DFT results

O vacancy plus 2 H near the a-SiO₂/a-InGaZnO₄ heterointerface, model 2, depth in a-InGaZnO₄ = 1.2 Å, relative to interface 1 by DFT-r2SCAN (remark: one site in one model; the passivant doesn't stay bonded at the defect; the defect moves or rebonds away from this site; this method missed its lab check) => O-H bond length (charge state +4) 0.977 Å, harmonic O-H stretch wavenumber (charge state +4) 3581 cm-1, anharmonic O-H stretch wavenumber (charge state +4) 3386 cm-1, harmonic O-D stretch wavenumber (charge state +4) 2607 cm-1, anharmonic O-D stretch wavenumber (charge state +4) 2503 cm-1
V_In–H complex near the a-Al₂O₃/bixbyite In₂O₃(001) interface, in bixbyite In₂O₃, 3.7 Å from interface 1 by DFT-r2SCAN (remark: one site in one model; this method missed its lab check) => O-H bond length (charge state +1) 0.971 Å, harmonic O-H stretch wavenumber (charge state +1) 3676 cm-1, anharmonic O-H stretch wavenumber (charge state +1) 3503 cm-1, harmonic O-D stretch wavenumber (charge state +1) 2676 cm-1, anharmonic O-D stretch wavenumber (charge state +1) 2584 cm-1